Simulation summary

Task: estimate the hybrid DFT (HSE06) result for a substitutional Au impurity at the Si site in alpha-quartz SiO2 [P3221, #154] (charge 0, spin 1/2, about C1 symmetry, nucleus: O with 1 Si at 1.61 Å and 1 Au at 1.92 Å, part of the defect, 2.64 Å from the atom with the most spin).
Answer: ¹⁷O hyperfine coupling (A_xx + A_yy + A_zz)/3 -2.02 MHz, anisotropic ¹⁷O hyperfine coupling constant b (A∥ = a + 2b) -1.85 MHz, eQV_zz/h at the ¹⁷O nucleus -8.50 MHz, quadrupolar asymmetry parameter η_Q 0.51, net unpaired spin inside the atomic Voronoi polyhedron 0.004 electrons and spin-up minus spin-down p occupation in the atom's PAW sphere 0.005 electrons

Task: estimate the PBEsol on HSE06 geometries result for a vacancy of O in HfO2 [Pca21] (charge -1, spin 1/2, on the O site with 4 Hf at a mean 2.18 Å, about C1 symmetry, nucleus: O with 3 Hf at 2.01 to 2.18 Å, 2.18 Å from the atom with the most spin) (remark: the electron may be partly the host's own).
Answer: ¹⁷O hyperfine coupling (A_xx + A_yy + A_zz)/3 -11.9 MHz, anisotropic ¹⁷O hyperfine coupling constant b (A∥ = a + 2b) -3.55 MHz, eQV_zz/h at the ¹⁷O nucleus 1.60 MHz and net unpaired spin inside the atomic Voronoi polyhedron 0.053 electrons